First-principles data

YLa2O3 (No. 164), +2.4% biaxial strain in the (0001) plane, other dimensions held | MACE-MPA-0 (machine-learned potential) | strain energy Es 17.63 meV/atom | average in-plane stress (tensile positive) 6.902 GPa
SnRh3 (No. 139), -2% biaxial strain in the (100) plane | rMS-RPBEl | average DOS within approximately ±0.2 eV of the Fermi level 1.247 states/eV per atom | average electron speed at the Fermi level 2.149 10⁵ m/s
InZnSr4 (No. 123), +1.2% uniaxial strain along [001] | SevenNet-0 (machine-learned potential) | cell volume per atom 40 Å³/atom
GaCa3O (No. 221) | DFT (r2SCAN) | ΔEf -1.5 eV/atom